Simulation summary

1. MgSb2O6 in P42/mnm, neutral O interstitial, 36-atom cell, from the pure elements: r2SCAN formation energy 2.4 eV
2. InTiZrN in #187, neutral V_In center (next to 6 In and 6 Ti), 32-atom cell, μ_i = μ_i(pure element): SevenNet-l3i5 (machine-learned potential) formation energy 1.9 eV
3. Ni2Co(0001) surface in #164, 18.0 Å slab: PBEsol work function 5.0 eV
4. MgLu2Ga in Fm-3m, (110) surface, 7.5 Å film: PBEsol surface energy 1.1 J/m²
5. ordered W0.5Mo0.5SSe in #156, neutral V_Mo center, 24 atoms per supercell: optB86b-vdW (remark: doubtful: the moment doesn't fit the electron count, so bands are partly filled on this k-mesh) net spin moment of the cell 0.915 μB, largest spin moment on one atom 0.137 μB
6. ordered Zr0.25Ti0.75N in #65, P_N center (next to 5 Ti and 1 Zr), 1 out of 16: PBE substitution energy 3.1 eV
7. In2C3N6 in #167: r2SCAN theoretical band gap 2.6 eV
8. SnGeBiSb3Te8 in #6: SCAN (remark: doubtful: it includes the strain energy of another functional's geometry) energy of mixing from Ge2BiSb3Te8 and Sn2BiSb3Te8 in the Pm structure 5.128 meV/atom
9. ordered AlP0.25As0.75(010) surface in #8, 10.0 Å slab: PBE ionization potential 5.4 eV
10. BaPtSb in P-6m2: r2SCAN (remark: doubtful) density of states within about 0.4 eV of the Fermi level 0.508 states/eV per atom
11. ordered PbZr0.5Ti0.5O3 in #25, N_O center (next to 2 Zr), 8.33% N substitution: PBE+U net spin moment of the cell 1 μB, largest spin moment on one atom 0.643 μB
12. Y2O3(0001) surface in #167, 15.2 Å slab: PBE mean distance to the nearest neighbour 2.198 Å, distance between the film's outermost nuclei 13.78 Å, shortest distance between two atoms 2.068 Å
13. LaNi2Ge2 in I4/mmm, (100) surface, 8.3 Å film: LDA (remark: doubtful: it includes the strain energy of another functional's geometry) surface energy 1.5 J/m²
14. InAlO3 in #194: r2SCAN theoretical smallest direct gap 3.353 eV
15. SnMo2TiS8 in #12: r2SCAN density of states within about 0.4 eV of the Fermi level 0.476 states/eV per atom
16. ScB2N3(100) surface in #12, 5.3 Å slab: SevenNet-0 (machine-learned potential) surface energy 0.3 J/m²
17. SnCd2O4, film with its surfaces parallel to the (010) planes, thickness ≈ 10 Å, Mg substituted for the outermost Cd: PBE ionization potential 6.7 eV
18. AlGa2AsSb2(100) surface in #44, 8.6 Å slab: r2SCAN electron affinity 4.1 eV
19. AlB3As4 in P-43m: PET-OMat-S (machine-learned potential) shear modulus (Hill average) 74.88 GPa, Young's modulus (Hill average) 181.2 GPa, energy of mixing from BAs and AlAs in the F-43m structure 203.1 meV/atom, Poisson's ratio (Hill average) 0.210, Vickers hardness (empirical estimate) 11.31 GPa, longitudinal speed of sound in a polycrystal 6.693 km/s
20. chalcopyrite AgGaS2 in I-42d, (110) surface, 8.0 Å film: LDA theoretical smallest direct gap 1.710 eV [observed: bulk AgGaS2 (chalcopyrite, I-42d): band gap 2.69 eV (300 K, direct)]
21. Cu3Pt(100) surface in #10, 4.2 Å slab: r2SCAN density of states within about 0.2 eV of the Fermi level 0.637 states/eV per atom
22. AlGa3In2Sb4As2 in #8: PET-OMat-S (machine-learned potential) shear modulus (Hill average) 26.11 GPa, Young's modulus (Hill average) 65.50 GPa, highest zone-centre vibration of the computed cell 305.4 cm⁻¹, energy of mixing from In2Ga3AlAs6 and In2Ga3AlSb6 in the Cm structure 26.97 meV/atom
23. MgCdTe2 in P-4m2: r2SCAN theoretical widest gap near the Fermi level 1.996 eV, theoretical gap between filled and empty levels 1.996 eV
24. CdI2 in R3m, sheet, 3 layers: LDA ionization potential 6.4 eV
25. YSi2TaO8 in #119, neutral V_O center (site 2 of 2), 36-atom cell, μ_i = μ_i(pure element): MACE-MPA-0+D3(BJ) (machine-learned potential) formation energy 5.1 eV
26. ordered In0.5Ga0.5P0.5As0.5(11-20) surface in #160, 8.3 Å slab: PBE mean distance to the nearest neighbour 2.440 Å, distance between the film's outermost nuclei 6.804 Å, shortest distance between two atoms 2.344 Å
27. ordered Ba0.5Sr0.5GeO3 in #123, neutral Ge_Sr center, 40-atom cell, μ_i = μ_i(pure element): PET-MAD-S 1.6 (machine-learned potential) formation energy 6.1 eV
28. Pd2SnGe in Pmn21: PET-MAD-S 1.6 (machine-learned potential) (remark: without LO-TO splitting) highest zone-center phonon frequency 214 cm⁻¹
29. Sn2TaS5Se in #156, Br_S center (site 4 of 5), 1 out of 20: r2SCAN+D3(BJ) lattice constant a 3.609 Å, lattice constant c 18.01 Å, mean distance from the doped site to its 3 nearest neighbours 2.831 Å, change in volume per atom 1.811 %
30. α-Li3N, neutral V_N center, nitrogen-rich, 32 atoms/cell: r2SCAN (remark: doubtful: it includes the strain energy of another functional's geometry) formation energy 3.4 eV
31. chalcopyrite AgInSe2 in I-42d, (110) surface, 8.6 Å film: LDA surface energy 0.4 J/m²
32. CoNi3B2 in Fmm2: PET-OMat-S (machine-learned potential) shear modulus (Hill average) 100.9 GPa, Young's modulus (Hill average) 267.6 GPa, Poisson's ratio (Hill average) 0.326